crystal	system	functional	remark	result
decomposition of surface-bound Mo(CH2CHCH2)4 to surface-bound Mo(CH2CHCH2)3(CH2CHCH) and H on Mo(110) with 11.4 coadsorbed O atoms per nm²	1.75 nm² cell	RPBE//rev-vdW-DF2	the layer has a lower arrangement that the search missed; the layer rearranges into a higher form than its reference, and a lower one may exist; a lower path may have been missed	apparent activation barrier, referenced to the gas-phase reactant 2.49 eV
reaction N2H4* → 2 NH2* on Ru(10-15) precovered with 1.2 dmbd per nm²	1.69 nm² cell, dmbd: 2,3-dimethylbutadiene	rev-vdW-DF2	this method missed its lab check on clean surfaces' barriers; any barrier to entering the layer is left out	apparent activation barrier, referenced to the gas-phase reactant -1.44 eV
bond-breaking step IrCl(CO)3* → Ir(CO)3* + chlorine adatom on iridium (111) with a preadsorbed NH density of 5.8 nm⁻²	1.03 nm² cell	RPBE//rev-vdW-DF2	the saddle has no imaginary mode on a rigid slab	apparent activation barrier, referenced to the gas-phase reactant -0.57 eV; transition-state destabilization relative to the clean surface, both energies referenced to the gas (positive = less stable) 0.87 eV
dissociation of adsorbed CH3OH into adsorbed CH2OH and H on Rh(211) at an EtCp precoverage of 1.7 nm⁻²	1.78 nm² cell	r²SCAN+rVV10//rev-vdW-DF2	the same calculation in rev-vdW-DF2 missed its lab check on clean surfaces' barriers; any barrier to entering the layer is left out; the slab's lower magnetic state isn't used	apparent activation barrier, referenced to the gas-phase reactant -0.41 eV